Computed values

Q: What does LAK on r2SCAN geometries give for an O atom (bonded to 4 Zn; 3.15 Å from the defect) at interstitial H (charge +1; as a hydroxyl; nearest metals Zn at 2.3 Å, Zn at 2.4 Å, Zn at 2.5 Å, Zn at 2.5 Å and Zn at 2.8 Å) in amorphous In-Zn oxide (In:Zn = 1:5) (remark: such values missed their lab check; a learned potential made the glass; the sign means little, as η is near 1)?
A: The nuclear quadrupole coupling constant C_Q of ¹⁷O is -2.77 MHz.

Q: What does r2SCAN give for an unsupported nanowire of diameter 0.83 nm with its axis along [100], made of Nb3Al (triniobium aluminide) [Pm-3n] (16 atoms/cell, cell formula Al4Nb12) (remark: magnetic here, unlike the bulk, perhaps spuriously; another spin state competes; another spin state is nearly tied, and may conduct very differently)?
A: The largest local magnetic moment on any atom is 0.41 μ_B, the minimum local magnetic moment (negative if antiparallel to the largest) is -0.28 μ_B and the Σμ_i over all atoms in the 16-atom cell is 0.09 μ_B.

Q: What does PBE0-D3(BJ)//ωB97X-D3(BJ) give for the gas-phase dissociative electron attachment e⁻ + BMe2(tBu) → BMe(tBu) + CH3⁻ (remark: not checked against measurements)?
A: The thermodynamic threshold energy at 0 K is 4.35 eV.

Q: What does harmonic transition-state theory on RPBE//rev-vdW-DF2 give for the elementary step SiH2I2* → SiH2I* + I* on the Si termination of NiSi2(111) at 15.6 nm⁻² Ni precoverage (surface cell area 1.15 nm²) (remark: an adsorbed state may be short-lived; it may split as it lands)?
A: The decadic logarithm of the forward rate coefficient in s⁻¹ at 200 °C is 12.0, the decadic logarithm of the forward rate coefficient in s⁻¹ at 300 °C is 12.1 and the decadic logarithm of the forward rate coefficient in s⁻¹ at 400 °C is 12.1.

Task: estimate the r2SCAN+rVV10 result for the etch step F2(g) → F (on a further Ge and a further Si) + F (on the site's neighbour Si), with the surface's Ge-Si parted (the first reaction of F2 near the Ge-Si back bond of (*Ge)(*Si)(*SiF)GeF) on dimerized Si0.5Ge0.5(100)-(2×1) with all dimer atoms singly capped by fluorine (at a site with one Ge that starts bonded to F at 1.75, Si at 2.40, Si at 2.47 and Ge at 2.44 Å, 1.22 nm² cell) (remark: one random arrangement of the alloy; the saddle may be that of another motion; so low a frequency is only rough).
Answer: lower bound on the imaginary frequency of the transition state 65 cm-1

Task: estimate the PBEsol ΔSCF on r2SCAN+rVV10 geometries result for an O atom (bonded to H and P; donating an H bond to F) of intact adsorbed BuPO3H2 on amorphous SiO2 surface with F at an areal density of 4.1 atoms/nm² (surface concentration Γ = 0.69 nm⁻²) (remark: not checked against measurements; one small patch, and a learned potential made the glass; the surface is metastable, as it has a lower form).
Answer: core-level O 1s binding-energy shift (relative to O bonded to H and P in gaseous BuPO3H2) 0.85 eV

Q: What does HSE06 ΔSCF on r2SCAN geometries give for a Zn atom (with a share of the trapped electrons; neighbours O at 1.96, 2.01 and 2.10 Å; nearest metal In at 2.75 Å; 1.94 Å from the defect) at an O vacancy with one H 4.3 Å away (charge -1; as H on metal; the missing O was bonded to 2 In and 2 Zn; the metals nearest to the vacant site are In at 1.7 Å, Zn at 1.9 Å, Zn at 2.0 Å, Zn at 2.6 Å and Zn at 3.3 Å) in amorphous In-Ga-Zn oxide (In:Ga:Zn = 1:1:2) (remark: not checked against measurements; a learned potential made the glass; it may ionize in a larger cell; metals trap two of the electrons, and in HSE06 such forms are almost never as stable as charge +1; includes a lasting rearrangement of the glass; without the cell's charged background, about 0.2 eV higher per unit of positive charge)?
A: The Zn 2p BE shift vs. mean Zn BE of the defect-free film is -0.24 eV.

Task: estimate the r2SCAN-D4//ωB97X-D3(BJ) result for the gas-phase protolysis B(CH3)3 + CH3OH → B(CH3)2(OCH3) + CH4 (remark: the same calculation in ωB97M-V missed its lab check on activation energies).
Answer: activation enthalpy at 298 K relative to the separated reactants on the singlet surface 62.9 kJ mol⁻¹

Q: What does r2SCAN give for an O atom (bonded to 1 In and 2 Zn; 3.41 Å from the defect) at interstitial H (charge -1; as a hydroxyl; nearest metals Zn at 2.6 Å, Zn at 2.6 Å, Zn at 2.6 Å, Ga at 2.7 Å and Zn at 2.7 Å) in amorphous multicomponent oxide with In, Ga and Zn cations in a mole ratio of 1:3:6 (remark: not checked against measurements; a learned potential made the glass; metals trap two of the electrons, and in HSE06 such forms are almost never as stable as charge +1; includes a lasting rearrangement of the glass; without the cell's charged background, about 0.2 eV higher per unit of positive charge; with the core hole its sign may differ)?
A: The initial-state O 1s binding energy relative to the average for oxygen in the defect-free film is -0.49 eV and the initial-state O 1s core-level binding energy shift relative to the same atom in the defect-free structure is -0.34 eV.

Task: estimate the r2SCAN with HSE06 band edges result for the point defect Ta_{i} in ordered Hf0.5Zr0.5O2 [P-1] (chemically ordered alloy) (remark: a lower state may be missing; spin-orbit coupling matters here, and is left out; less sure for a partly filled d or f shell; the host's gap may be too narrow).
Answer: donor level (+/0) above Ev 4.41 eV and donor level (+/0) below Ec 0.97 eV

Q: What does PBEsol on HSE06 geometries give for vanadium (V, which isn't a vacancy) on Ti's site in tetragonal SrTiO3 [I4/mcm] (charge 0, spin 1/2, about C1 symmetry, nucleus: Ti with 6 O at 1.87 to 2.05 Å, 3.87 Å from the atom with the most spin, mean of 2 alike) (remark: some of the distortion may be the host's own)?
A: The site spin magnetisation (Voronoi-cell integration) is 0.034 electrons.

Q: What does optB88-vdW//rev-vdW-DF2 give for the reaction 2 WOCl4(g) + 3 HCHO(g) → W(s) + WO2Cl2(g) + 3 CO(g) + 6 HCl(g) (remark: this method missed its lab check, putting depositions too far uphill)?
A: The reaction energy (electronic) is 3.38 eV, the ΔrG at 200 °C, pi = 1 bar for every gas is -0.43 eV, the ΔrG at 300 °C, pi = 1 bar for every gas is -1.12 eV and the ΔrG at 400 °C, pi = 1 bar for every gas is -1.80 eV.